Simulation summary

1. bare Mo(110), C atom (bonded to 2 H, O and C; one of 4 alike) of intact adsorbed Si(OEt)4, coverage 0.89 per nm²: r2SCAN on r2SCAN+rVV10 geometries (remark: partly dissociated, with a bond stretched by over 18%) Bader atomic charge q(C) in the electronic ground state 0.48 e, Bader charge of C with the core hole (hole charge included) -0.62 e, number of electrons gained by the adsorbate on core-hole formation from Bader analysis, which overestimates the charge transfer 0.56, range of initial-state C 1s core-level shifts among like atoms (max − min) 0.19 eV
2. α-cristobalite SiO2(101) with 4.9 single silanols per nm², C atom (in C7H12HfNS; bonded to 3 H and N; one of 2 alike) of the adsorbed product of the step O-Hf(C5H5)(NMe2)2* + H2S → O-Hf(C5H5)(NMe2)(SH)* + HNMe2 (earlier: HfCp(NMe2)3 binds at O-H and loses NMe2 as HNMe2), coverage 0.61 per nm²: r2SCAN on r2SCAN+rVV10 geometries (remark: the product may have lower forms) Bader atomic charge q(C) in the electronic ground state 0.34 e, Bader charge of C with the core hole (hole charge included) -0.74 e, number of electrons gained by the adsorbate on core-hole formation from Bader analysis, which overestimates the charge transfer 0.09, range of initial-state C 1s core-level shifts among like atoms (max − min) 0.08 eV
3. amorphous InGaZnO4 with 6.9 OH per nm², C atom (in CO; bonded to O, and to O and In of the surface) of reacted CO (turned into CHO2 (with OH from the slab, on In and Zn)), coverage 0.86 per nm²: r2SCAN on r2SCAN+rVV10 geometries (remark: one small patch, and a learned potential made the glass; the surface is metastable, as it has a lower form; other products may be lower) Bader atomic charge q(C) in the electronic ground state 1.27 e
4. bare AlN(10-10), C atom (bonded to 3 H and In) of intact adsorbed InMe3, coverage 1.08 per nm²: r2SCAN on r2SCAN+rVV10 geometries (remark: partly dissociated, with a bond stretched by over 18%; at best metastable, as a reacted form is lower) Bader atomic charge q(C) in the electronic ground state -0.38 e, Bader charge of C with the core hole (hole charge included) -1.19 e, number of electrons gained by the adsorbate on core-hole formation from Bader analysis, which overestimates the charge transfer 0.26